| compound | symmetry | case | theory | result |
|---|---|---|---|---|
| LaNiB3O7 | Cmme | (110) surface, ending in half a plane of BO over O | r2SCAN+U | moment within spheres of topmost atoms (Ni) 1.69 μB |
| rhodonite (CaMn4Si5O15) | - | (01-1) surface, terminated by a half-occupied layer of O over Mn (out of MnO), O (out of MnO), a half-occupied layer of O and Si | r2SCAN+U | moment within spheres of topmost atoms (Mn) 4.03 μB |
| Sr3YFeO6 | R-3c | (11-20) surface, ending in 2 Sr over 2 O | r2SCAN+U | moment within spheres of topmost atoms (Fe) 3.88 μB |
| EuMo6S8 | P-1 | (1-10) surface, ending in half a plane of S over S | r2SCAN | moment within spheres of topmost atoms (Eu) 6.67 μB |
| MgFe(CO3)2 | P-1 | (011) surface, ending in 2 O over MgFeC2O2 | r2SCAN+U | moment within spheres of topmost atoms (Fe) 3.42 μB |
| CaMn(BO3)2 (10-11) surface | R-3 | terminated by O over a half-occupied layer of Ca and B | r2SCAN+U | moment within spheres of topmost atoms (Mn) 2.65 μB |
| Ag2MnCr2Se6 (010) surface | C2/m | terminated by CrSe2 over Ag | r2SCAN | moment within spheres of topmost atoms (Cr) 2.98 μB; moment within spheres of topmost atoms (Mn) 3.48 μB |
| o-MoRuP (001) surface | - | terminated by Mo over P | r2SCAN | moment within spheres of topmost atoms (Mo) 0.24 μB |
| Gd(SO4)(OH) | P21/c | (10-1) surface, terminated by O (out of O4H2) over O (out of GdO), S, O, Gd (out of GdO), O, O3H2 (out of O4H2) and O | r2SCAN | moment within spheres of topmost atoms (Gd) 6.84 μB |
| Mn3Co (114) surface | I4/mmm | terminated by Mn3Co over Mn3Co | r2SCAN | moment within spheres of topmost atoms (Mn) 3.75 μB; moment within spheres of topmost atoms (Co) 1.73 μB |
| GaMoF6 (10-14) surface | R-3 | terminated by F over F and GaMoF2 | r2SCAN+U | moment within spheres of topmost atoms (Mo) 1.53 μB |
| Mn2FeGe3 | Cmmm | (010) surface, ending in half a plane of FeGe over Ge | r2SCAN | moment within spheres of topmost atoms (Fe) 2.50 μB |